First-principles data

compound	symmetry	system	method	result
Cs₂MgCdP₂	P-4m2	neutral vacancy on the phosphorus sublattice (V_P), 24-site supercell	HSE06	computed gap between filled and empty levels 0.000 eV
La₂CuIn₇	P4mm	neutral vacancy on the indium sublattice (V_In) (site 3 of 5), 30-site supercell, all Δμ = 0 relative to the elemental phases	PBEsol	formation energy -0.3 eV